compound & symmetry & case & functional & remark & result \\
\hline
Zr$_{6}$MnSn$_{2}$ & P$\bar{6}$2m & 4 GPa & r²SCAN & - & mean atomic volume 20.8 Å3/atom \\
HfSn4Se10 & P-3m1 & +1.5% biaxial strain in the (0001) plane & SevenNet-l3i5+D3(BJ) (machine-learned potential) & - & mean atomic volume 26.3 Å3/atom \\
CdMnSe$_{2}$ & Cm & biaxially strained by -1.6% in the (001) plane & r²SCAN & - & unit-cell edge length a 7.207 Å; unit-cell edge length b 4.191 Å; unit-cell parameter c 7.432 Å; ρ 5.085 g/cm³; mean nearest-neighbour distance 2.554 Å; smallest first-neighbour distance of manganese 2.530 Å \\
W & Pm$\bar{3}$n & uniaxially strained by -1.5% along [110], zero transverse strain & spline MEAM (force field) & - & strain energy E$_{s}$ 5.673 meV atom⁻¹; uniaxial tensile stress (negative in compression) -7.671 GPa \\
SrY$_{2}$S$_{3}$ & P$\bar{3}$m1 & P3m1-ordered, unlike-pair fraction 33% & WC & doubtful: a label or description may not fit the structure that was computed & near-Fermi-level density of states (DOS, window half-width ≈ 0.4 eV) 0.359 states/eV per atom \\
Cs$_{2}$NaCoC$_{6}$N$_{6}$ & Fm$\bar{3}$m & biaxially strained by +3.6% in the (001) plane & DD-r2SCANH & - & computed direct band gap 9.955 eV \\
Ag$_{4}$SnTe$_{4}$ & I$\bar{4}$2m & - & GGA-PBEsol & - & formation energy from the elements 0.01 eV/atom \\
Cu$_{2}$ZnSnSe$_{2}$Te$_{2}$ & C2 & +0.75% [001] uniaxial strain & r²SCAN & - & mean atomic volume 25.8 Å3/atom \\